Formula & Space group & Case & Functional & Remark & Result \\
\hline
β-Si$_{3}$N$_{4}$(0001) covered with NH$_{2}$ (6.0 nm⁻²) and NH (6.0 nm⁻²) & - & band of the rock of CH3 bonded to C (the higher in wavenumber of 2 such; 2 modes per cell) at the reacting site after the step N-H* + Hf(MeCp)2Me(OMe) → N-Hf(MeCp)2(OMe)* + CH4, 1.5 nm² cell & PBEsol & not checked against measurements; the product may have lower forms & infrared band strength per cell for out-of-plane polarisation 4.0 km/mol \\
amorphous In-Ga-Zn-O (In:Ga:Zn = 5:1:6) & - & Ga atom (bonded to 4 O at 1.82 to 1.89 Å), defect-free, quenched sample 4 & LAK on r²SCAN geometries & such values missed their lab check; a learned potential made the glass & ⁷¹Ga NMR quadrupolar coupling parameter C_Q 9.1 MHz \\
adsorbed CH$_{2}$CHCHO on Cu(111) & - & - & detailed balance with unit sticking on optB88-vdW//rev-vdW-DF2 & the same calculation in rev-vdW-DF2 missed its lab check on binding energies & log10 k$_{des}$ (s⁻¹) at 200 °C 9.7; log10 k$_{des}$ (s⁻¹) at 300 °C 11.1; log10 k$_{des}$ (s⁻¹) at 400 °C 12.0 \\
the gas-phase reaction AlH2(vinyl) → AlH2 + vinyl & - & - & r²SCAN-D4//PBE0-D3(BJ) & not checked against measurements & BDE_298 353.0 kJ/mol \\
Si(100)-(2×1) with 0.5 ML NH$_{2}$ and 0.5 ML H (one of each on every dimer, NH$_{2}$ all on one side of the row) & - & band of the antisymmetric N-H stretch of NH2 bonded to Si (one mode per cell) at the reacting site after the step N-H* + SiMe3(NMe2) → N-SiMe3* + HNMe2, 1.2 nm² cell & rev-vdW-DF2 & not checked against measurements; the product may have lower forms & infrared band strength per cell for out-of-plane polarisation 2.5 km/mol \\
Rh(CH$_{2}$CHCH$_{2}$)(CO)$_{2}$* + H* -> Rh(CO)$_{2}$* + CH$_{3}$CHCH$_{2}$* on Rh (211) & - & - & rev-vdW-DF2 & this method missed its lab check; the saddle is only one stage's, and another may be higher; DFT didn't follow the whole path & E$_{a}$ relative to separately adsorbed reactants 0.97 eV \\
monoclinic hafnium oxide & P2$_{1}$/c & O vacancy, charge -1, spin 1/2, on the O site with 4 Hf at a mean 2.20 Å, about C1 symmetry, nucleus: Hf with 6 O at 2.05 to 2.25 Å, 3.39 Å from the atom with the most spin & PBEsol on HSE06 geometries & hardly checked against measurements for such a metal; the orbital term is left out, and may be large; the isotropic part lacks core polarization & Hf-177 isotropic HFCC 35.0 MHz; axial hyperfine constant b of hafnium-177 with A∥ = a + 2b 3.63 MHz \\
amorphous In-Ga-Zn-O (In:Ga:Zn = 1:3:6) & - & O atom (bonded to 2 Ga and 1 Zn; 3.09 Å from the defect) at an O vacancy holding two H (charge 0; as two H on metals; the missing O was bonded to 1 Ga and 3 Zn; nearest metals Zn at 2.0 Å, Zn at 2.1 Å, Ga at 2.6 Å, Zn at 2.8 Å and Zn at 3.3 Å) & HSE06 on r²SCAN geometries & such values missed their lab check; a learned potential made the glass & ¹⁷O NMR quadrupolar coupling parameter C_Q 5.07 MHz \\
amorphous SiO$_{2}$ with 4.1 OH/nm² & - & reaction [C2H3O2]* + MoO2Cl2 → Cl* + [C2H3O2]MoO2Cl at a full inhibitor layer of acetic acid (bound by AcOH + OH* → C2H3O2* + H2O; 3.4 per nm²), 1.45 nm² cell & r²SCAN+rVV10 & not checked against measurements; one patch of a glass that a learned potential made; the slab has a lower form & reaction energy including product desorption, relative to the separated reactants 0.30 eV \\
anatase titanium dioxide & - & H–H defect pair (H$_{i}$–H$_{i}$), charge +2, atom: Ti with 6 O at 1.90 to 2.20 Å, 2.6 Å from the defect & HSE06 ΔSCF on r²SCAN geometries & such values missed their lab check, which had only other elements & Ti 2p core-electron binding energy shift (ΔCEBE) relative to the pristine lattice 0.21 eV \\
AlN(10$\bar{1}$0) surface with each top-layer Al capped by one NH$_{2}$ and each top-layer N by one H & - & band of the bend of NH bonded to Al and Hf (mixed with the rock of NH2 bonded to Al; the lower in wavenumber of 2 such; one mode per cell) at the reacting site after the step N-H* + Hf(NMe2)4 → N-Hf(NMe2)3* + HNMe2, 0.9 nm² cell & rev-vdW-DF2 & the product may have lower forms & band position (harmonic approximation) 686 1/cm \\
hydroxylated α-Al2O3(1-102), with 4.1 terminal OH and 4.1 bridging OH per nm² & - & band of the O-H stretch of OH bonded to Al (5 modes per cell), 1.2 nm² cell & rev-vdW-DF2 & not checked against measurements & infrared band strength per cell for out-of-plane polarisation 76 km/mol \\
bare NiAl(110) & - & surface Ni atom (bonded to 6 Al and 4 Ni, and to B of the adsorbate; 0.1 Å below the adsorbate-free surface's top heavy atom) beside intact adsorbed BCl3, coverage 1.08 per nm² & r²SCAN+rVV10 & - & shortest Ni–Al bond length 2.42 Å; Ni-Al bond length (max) 2.49 Å; min. Ni-Ni bond distance 2.79 Å; maximum Ni–Ni bond length 2.95 Å; Ni–B bond length to the adsorbate 2.02 Å \\
clean TiC(100) surface & - & reaction MoCl5 → MoCl4* + Cl*, 1.21 nm² cell & r²SCAN+rVV10 & - & partial charge of the reacting Mo atom at the transition state from Bader analysis 1.80 e; partial charge of the reacting Cl atom at the transition state from Bader analysis -0.63 e \\
β-silicon carbide & - & Cd atom occupying a C lattice site, charge +4 & r²SCAN + T-matrix & not checked against measurements; the defect's scattering is probably a little low; a weak resonance can come from the cell's size & resonance frequency for phonon scattering 1.7 THz \\
reaction Mo((CH3)3CN)2Cl2(g) + 1/3 O3(g) → Mo(s) + 2 CH3C(CH3)NH(g) + 1/2 C2H4(g) + CO(g) + 2 HCl(g) & - & - & ωB97M-V with measured sublimation enthalpies & this method missed its lab check & reaction enthalpy at 298 K -0.49 eV \\
solid Zn(bipy)(acac)2 & - & molecular crystal, space group P212121, 4 formula units per primitive cell & PBE0-D4//rev-vdW-DF2 & the same calculation in rev-vdW-DF2 missed its lab check on differences between like compounds & magnitude of the static lattice energy (vibrations neglected) 172.4 kJ/mol; subl. enthalpy (298 K, ΔE$_{static}$ − 2RT approximation) 167.5 kJ/mol; dispersion component (D4) of the static energy of sublimation 157.9 kJ/mol \\
gaseous SiCl3(O2CH)⁻ & - & doublet, anion of: trichloro(formato)silane & ωB97X-D3(BJ) & - & highest Hirshfeld spin population among the chlorine atoms 0.20; Hirshfeld spin population on the formato ligand 0.03 \\
gaseous AlH2(CF3) & - & name: dihydrido(trifluoromethyl)aluminium & binary-encounter-Bethe (BEB) theory on Hartree-Fock orbitals with an ωB97M-V threshold & not checked against measurements & ionization rate constant K$_{iz}$ for Maxwellian electrons at T$_{e}$ = 2 eV 1.1e-16 m³/s; ionization rate constant K$_{iz}$ for Maxwellian electrons at T$_{e}$ = 3 eV 1e-15 m³/s; ionization rate constant K$_{iz}$ for Maxwellian electrons at T$_{e}$ = 5 eV 7.6e-15 m³/s; ionization rate constant K$_{iz}$ for Maxwellian electrons at T$_{e}$ = 10 eV 4.5e-14 m³/s \\
unsupported 6-cation-layer (001) slab cleaved from ferroelectric o-ZrO$_{2}$ (Pca21) & - & polar axis c, with 1 × (O replaced by N on the positive face and O replaced by F on the negative face) per 27 Å² cell & PBEsol on r²SCAN+rVV10 geometries & not checked against measurements; rough, as the bare film leaves this phase & energy change from the bare film (per pair of charges put on the faces, taking up HF and NH3 and giving off H2O, negative if favorable) 1.460 eV \\
Hf(NEtMe)4 adsorbed on bare Ru(0001) & - & coverage 0.63 per nm², intact & r²SCAN+rVV10 & - & Q$_{Bader}$(adsorbate), net 0.09 e; ΔWF on adsorption -1.69 eV \\
saddle point for the gas-phase Ti(CH$_{3}$)Cl$_{3}$ + Si$_{2}$H$_{6}$ → TiHCl$_{3}$ + CH$_{3}$SiH$_{2}$SiH$_{3}$ ligand-exchange reaction & - & singlet path & ωB97X-D3(BJ) & - & Si-C distance (forming bond) 2.25 Å; Mayer's bond order for the nascent silicon-carbon bond 0.48 \\
CH$_{3}$CH$_{2}$CH$_{2}$(ads) → CH$_{3}$CHCH$_{2}$(ads) + H(ads) on Si-terminated IrSi(011) (axes b < a < c) & - & - & harmonic transition-state theory on RPBE//rev-vdW-DF2 & - & base-10 logarithm of the forward reaction rate constant in s⁻¹ at 200 °C 2.0; base-10 logarithm of the forward reaction rate constant in s⁻¹ at 300 °C 3.9; base-10 logarithm of the forward reaction rate constant in s⁻¹ at 400 °C 5.3; base-10 logarithm of the per-site reverse rate constant in s⁻¹ at 300 °C and unit coverages 10.0 \\
bare Mo(110) versus amorphous SiO2 with 4.1 OH per nm² & - & initial uptake of HfCl4 after the inhibitor pyridine (100 Pa; a layer with a one-molecule gap in each cell wherever it stays), precursor at 10 Pa & transition-state theory on r²SCAN+rVV10 (no better than guessing on published processes) & this method missed its lab check on sticking probabilities; first steps on ideal surfaces, not a film's selectivity; one patch of a glass that a learned potential made; the limits are for a further step that takes 1 s or no time; the slab has a lower form; this approach missed its lab check on selectivity; uptake on Mo(110) is rough & log10 uptake-rate ratio, Mo(110) over SiO$_{2}$, at 150 °C (lower bound) -5.9; log10 uptake-rate ratio, Mo(110) over SiO$_{2}$, at 250 °C (lower bound) -8.1; log10 uptake-rate ratio, Mo(110) over SiO$_{2}$, at 350 °C (lower bound) -9.5; upper limit of log10(R_Mo(110)/R_SiO$_{2}$) for uptake at 150 °C 0.0; upper limit of log10(R_Mo(110)/R_SiO$_{2}$) for uptake at 250 °C 0.0; upper limit of log10(R_Mo(110)/R_SiO$_{2}$) for uptake at 350 °C 0.0 \\